When vacancy-ordered double perovskite Rb$_{2}$TeBr$_{6}$ is calculated with PBEsol (remark: without LO-TO splitting), the highest phonon wavenumber at q = 0 (without LO–TO splitting) is 205 1/cm.

When rhombohedral Pb$_{3}$HgTe$_{4}$ (R-3m) is calculated with PET-OMat-S (machine-learned potential) (remark: without LO-TO splitting), the highest phonon wavenumber at q = 0 (without LO–TO splitting) is 110 1/cm.